At the GGA-PBE level, GeHf5N8 (I-4, tetragonal) ((001) in-plane biaxial strain of -1.5%) shows a (001) out-of-plane strain of 3.002 %.
According to GGA-PBEsol, CuO (P42/mmc, tetragonal) ((001) in-plane biaxial strain of +2.4%) has a (001) out-of-plane strain of -1.791 %.
According to GGA-PBE, FeNiN (P4/mmm, tetragonal) ((001) in-plane biaxial strain of +1%) has a (001) out-of-plane strain of -0.473 %.
According to GGA-PBE, In3PSb2 (I-4m2, tetragonal) ((001) in-plane biaxial strain of +1%) has a (001) out-of-plane strain of -1.042 %.
At the GGA-PBEsol level, Ba2ScNbO6 (P4/mmm, tetragonal) ((001) in-plane biaxial strain of -3%) shows a (001) out-of-plane strain of 2.063 %.
At the GGA-PBE level, BaCrO2 (P4/mmm, tetragonal) ((001) in-plane biaxial strain of -3%) shows a (001) out-of-plane strain of 3.059 %.
At the GGA-PBE level, Sr3Ti2SnO9 (P4/mmm, tetragonal) ((001) in-plane biaxial strain of +1.5%) shows a (001) out-of-plane strain of -0.854 %.
According to PBE+D3(BJ), PtBi2 (I4/mmm) (+2% biaxial strain in the (001) plane) has a (001) out-of-plane strain of -2.398 %.
According to DFT-LDA, LaAlSi (I41md, tetragonal) ((001) in-plane biaxial strain of +2.4%) has a (001) out-of-plane strain of -1.395 %.
According to GGA-PBE, scheelite LaNbO4 ((001) in-plane biaxial strain of -1%) has a (001) out-of-plane strain of 0.930 %.
According to r2SCAN meta-GGA, ThPt2Si2 (P4/nmm, tetragonal) ((001) in-plane biaxial strain of -2%) has a (001) out-of-plane strain of 2.303 %.
At the r2SCAN meta-GGA level, TaNb2B2 (P4/mbm, tetragonal) ((001) in-plane biaxial strain of +3%) shows a (001) out-of-plane strain of -1.675 %.
According to r2SCAN meta-GGA, ordered Hf0.5Zr0.5O2 (I41/a, tetragonal) ((001) in-plane biaxial strain of +2%) has a (001) out-of-plane strain of -0.750 %.
According to r2SCAN meta-GGA, PX-phase PbTiO3 ((001) in-plane biaxial strain of +2.4%) has a (001) out-of-plane strain of -1.190 %.
At the GGA-PBE level, FeCoB2 (I-4m2, tetragonal) ((001) in-plane biaxial strain of -1.5%) shows a (001) out-of-plane strain of 1.076 %.
According to r2SCAN meta-GGA, In3NP2 (Pm, monoclinic) ((001) in-plane biaxial strain of -0.8%) has a (001) out-of-plane strain of 0.464 %.
At the GGA-PBEsol level, Mn3PtN (P-4m2, tetragonal) ((001) in-plane biaxial strain of -2.4%) shows a (001) out-of-plane strain of 1.636 %.
According to GGA-PBE, VCoNiSi6 (I4mm, tetragonal) ((001) in-plane biaxial strain of +3%) has a (001) out-of-plane strain of -3.005 %.
According to GGA-PBEsol, Co3Pt2Ni3 (P-4m2) (+1% biaxial strain in the (001) plane) has a (001) out-of-plane strain of -1.134 %.
According to GGA-PBE, K3BiNb2O9 (P4mm) (+2.4% biaxial strain in the (001) plane) has a (001) out-of-plane strain of -0.515 %.
At the GGA-PBEsol level, ordered Sn0.5Ge0.25Si0.25 (P-4m2, tetragonal) ((001) in-plane biaxial strain of -1%) shows a (001) out-of-plane strain of 0.921 %.
At the GGA-PBE level, Mg6CdFeO8 (P4/mmm, tetragonal) ((001) in-plane biaxial strain of +0.5%) shows a (001) out-of-plane strain of -0.430 %.
At the GGA-PBE level, NbCrN (P4/nmm) (-0.5% biaxial strain in the (001) plane) shows a (001) out-of-plane strain of 0.287 %.
According to GGA-PBEsol, ordered PbZr0.5Ti0.5O3 (I4/m, tetragonal) ((001) in-plane biaxial strain of +1.2%) has a (001) out-of-plane strain of -0.884 %.
According to GGA-PBE, Ba2Ti2Co2As4O (I4/mmm, tetragonal) ((001) in-plane biaxial strain of +2.4%) has a (001) out-of-plane strain of -2.553 %.
According to GGA-PBEsol, layered perovskite Rb2MnF4 ((001) in-plane biaxial strain of -0.75%) has a (001) out-of-plane strain of 0.568 %.
According to GGA-PBE, La2Co2AlAs (P4mm) (+0.5% biaxial strain in the (001) plane) has a (001) out-of-plane strain of -0.556 %.
At the GGA-PBE level, Hf2Zr3O10 (I4/mmm) (-1% biaxial strain in the (001) plane) shows a (001) out-of-plane strain of 0.367 %.
At the GGA-PBE level, Pb3ZrTi2O9 (P4mm, tetragonal) ((001) in-plane biaxial strain of -0.75%) shows a (001) out-of-plane strain of 2.094 %.
At the GGA-PBE level, WMoCuAl5 (P4/mmm, tetragonal) ((001) in-plane biaxial strain of +1.6%) (remark: doubtful) shows a (001) out-of-plane strain of -0.727 %.
According to GGA-PBEsol, MgHgS2 (P-4m2) (-3.6% biaxial strain in the (001) plane) has a (001) out-of-plane strain of 5.502 %.
At the GGA-PBEsol level, ordered MgS0.5Se0.5 (P-4m2, tetragonal) ((001) in-plane biaxial strain of +1%) shows a (001) out-of-plane strain of -1.500 %.